- surface step CHCHCHCHCCHC* + O* → CCHCHCHCCHC* + OH* on the (101̄1) face of ruthenium: rev-vdW-DF2 C–H distance in the transition state, breaking bond 1.36 angstrom, length of the forming H-O bond in the transition state 1.23 angstrom, ν_imag of the transition state (magnitude, slab frozen) 1436 cm⁻¹, net Bader charge on the adsorbate in the activated complex -1.93 e, zero-point energy correction to the forward activation energy -0.13 eV